Computed values

## MgZn₃Se₄ (P4̄3m)
DFT-PBEsol results
computed min. direct gap: 1.475 eV

## MgLa₂HfO₆ (R3), in the unit cell of MgY₂HfO₆
DFT-HSE06 results
computed min. direct gap: 6.463 eV
median optical transition energy E_med: 10.56 eV

## SiCl₃ (R3̄), at 0.5 gigapascals
HSE06+D3 results
computed min. direct gap: 6.538 eV
median optical transition energy E_med: 11.19 eV

## C₇H₄NiO₂S₇ (C2/c)
vdW-DF-cx results
computed min. direct gap: 0.537 eV

## CaPbTe₂ (P4/mmm)
DFT-r2SCAN results
computed min. direct gap: 1.337 eV

## In2TeSe, sheet
GW (G0W0@HSE06) results
computed min. direct gap: 2.692 eV

## LiBaYICl₅ (P1)
DFT-PBEsol results
computed min. direct gap: 4.172 eV

## KSbBr₄ (C2/m)
DD-r2SCANH results
computed min. direct gap: 3.232 eV